formula; space group; functional; result
Ti2AuZn; Pmmm; r2SCAN; "optical absorption per unit volume of a small spherical particle in water between 400 and 700 nm 18 μm²/μm³; optical absorption per unit volume of a small spherical particle in water between 700 and 1350 nm 6.3 μm²/μm³"
Cs3NpPu2Se6; C2/m; r2SCAN+rVV10; "minimum plutonium–selenium bond distance d_min 2.94 angstrom; minimum neptunium–selenium bond distance d_min 2.96 angstrom; minimum cesium–selenium bond distance d_min 3.58 angstrom"